PBE gives tetragonal HfSrSb2S2 in No. 99 a volume of 24.7 Å³/atom.
PET-OMAD-S (machine-learned potential) gives rhombohedral ordered Ga0.4Al0.6Sb in No. 160 a volume of 28.9 Å³/atom.